Simulation summary

| Crystal | Space group | Case | Theory | Remark | Result | expt. |
|---|---|---|---|---|---|---|
| stibnite (antimony trisulfide) | - | free-standing 2D crystal, 1 layer | r2SCAN+D3(BJ) | - | cleavage energy 0.47 J/m2 | - |
| orthorhombic Y₃ZnN | Cmcm | (100)-oriented surface, 7.0 Å film | BEEF-vdW | - | work function 2.81 eV | - |
| tetragonal MgLa₂Pd₃As₄ | P4̄m2 | - | N12-SX | - | density of states within about 0.4 eV of the Fermi level 0.266 states/eV per atom | - |
| Ru3CuAl2 | P-3m1 | (10-10) surface, 14.5 Å film | DFT-HSE06 | - | work function 4.80 eV | - |
| rhombohedral ZnSb₂Te | R3m | Br_Te, 1 in 7 | HSE06+D3(BJ) | - | computed widest gap near the Fermi level 0.286 eV; computed gap between filled and empty levels 0.000 eV | - |
| trigonal MnCo₃Ga₂ | P3̄m1 | Co_Ga⁰ (site 1 of 3), 36-atom cell | DFT-r2SCAN | - | density of states within about 0.4 eV of the Fermi level 0.600 states/eV per atom; spin polarisation near the Fermi level 4.88 %; net spin moment of the cell 35.77 μB; largest spin moment on one atom 3.248 μB | - |
| MgNiSn2 | Cmmm | (100) surface, 4.6 Å film | DFT-r2SCAN | - | density of states within about 0.2 eV of the Fermi level 0.563 states/eV per atom | - |
| WMo | - | (111) film, about 7 Å thick, with Ru for the outermost W | HISS | - | computed band gap 0.00 eV | - |
| tetragonal MgAg₂GeS₄ | I4̄ | (100)-oriented surface, 14.1 Å film | DFT-PBEsol | - | computed smallest direct gap 1.381 eV | - |
| RuRh4Al5 | P4/mmm | (110) surface, 4.2 Å film | r2SCAN+SOC | - | work function 4.80 eV | - |
| tetragonal Ni₃Sn | I4/mmm | - | DFT-HSE06 | doubtful: it includes the strain energy of another functional's geometry | formation energy -0.16 eV/atom | Ni3Sn (MgCd3 type, P63/mmc): formation enthalpy = -24.6 kcal/mol (298 K) |
| orthorhombic KGeNO | Pca2₁ | (100)-oriented surface, 5.7 Å film | r2SCAN+rVV10 | - | ionization energy 4.39 eV | - |
| SrLaCu2Sb2 | P-3m1 | (11-20) surface, 4.4 Å film | DFT (LDA) | - | work function 3.47 eV | - |
| orthorhombic lanthanum tantalate | Cmc2₁ | - | DFT-PBEsol | - | formation energy -3.33 eV/atom | - |
| trigonal Pb₅SnS₅Se | P3m1 | Te_Se, 1 in 4 | DFT-HSE06 | - | substitution energy 0.43 eV | - |
| tetragonal CoPt₅Ni₄ | P4/mmm | (110)-oriented surface, 5.7 Å film | DFT-PBEsol | - | surface energy 2.49 J/m2 | - |
| triclinic ordered Zn₀.₄Cd₀.₆Se₀.₂Te₀.₈ | P1 | - | DFT-PBEsol | - | lattice constant a 4.407 Å; lattice constant b 7.629 Å; lattice constant c 9.886 Å; density 5.788 g/cm³; mean distance to the nearest neighbour 2.615 Å; mean distance from Se to its 4 nearest neighbours 2.608 Å | - |
| tetragonal Ca₂Sc₂Sb₂P | I4/mmm | - | DFT-HSE06 | - | computed band gap 0.00 eV | - |
| tetragonal LaCoC | P4₂/mmc | Gd_La, 1 in 8 | LDA+U | - | density of states within about 0.4 eV of the Fermi level 0.711 states/eV per atom; spin polarisation near the Fermi level 0.60 %; net spin moment of the cell 7.066 μB; largest spin moment on one atom 6.904 μB | - |
| powellite (calcium molybdate) | - | P_O, 1 in 16 | DFT (LDA) | doubtful: it includes the strain energy of another functional's geometry | substitution energy 6.89 eV | - |
| orthorhombic WNi₂Si₃ | Pmc2₁ | - | PET-OMat-S (machine-learned potential) | - | volume 13.0 Å³/atom | - |
| hexagonal GdCuGe | P6₃/mmc | - | DFT-r2SCAN | - | computed band gap 0.00 eV | - |
| tetragonal Sc₈MnFeAl₆ | I4/mmm | - | PBEsol+DMFT | - | largest lasting moment of a d shell in the paramagnet 2.913 μB; largest instantaneous moment of a d shell 3.208 μB | - |
| Sc2Hf2N3 | C2/m | - | DFT-r2SCAN | - | shortest distance between two atoms 2.192 Å | - |
| Ag8Cu | P-31m | (0001) surface, 13.9 Å film | DFT-HSE06 | - | computed band gap 0.00 eV | - |
| hexagonal KInO₂ | P6₃/mmc | (112̄0)-oriented surface, 6.6 Å film | r2SCAN+D4 | - | ionization energy 4.51 eV | - |
| monoclinic MgCd₂Cl₆ | C2/m | free-standing 2D crystal, 2 layers | r2SCAN+D3(BJ) | - | cleavage energy 0.20 J/m2 | - |
| Th2Pd2In | P4/mbm | (100) surface, 11.7 Å film | DFT-PBEsol | - | density of states within about 0.2 eV of the Fermi level 0.874 states/eV per atom | - |
| cubic Li₄Mg₄BiAs₃ | P4̄3m | - | DFT-PBEsol | - | mean electron effective mass 0.17 m_e | - |
| Sn2Ge4TeS5 | Pm | - | MACE-MPA-0 (machine-learned potential) | doubtful: it relaxed to a cell whose proportions differ from the given one's by over 8% | shear modulus (Hill average) 9.22 GPa; Young's modulus (Hill average) 23.07 GPa; highest zone-centre vibration of the computed cell 267.2 cm⁻¹; energy of mixing from SnGe2Te3 and SnGe2S3 in the P21/m structure 25.32 meV/atom; Poisson's ratio (Hill average) 0.252; longitudinal speed of sound in a polycrystal 2.521 km/s | - |
| monoclinic Mg₂AgInSe₄ | Cm | (010)-oriented surface, 6.4 Å film | DFT-r2SCAN | - | ionization energy 5.37 eV | - |
| Pb2CdS2Se | P1 | (010) surface, 8.4 Å film | HISS | - | electron affinity 3.59 eV | - |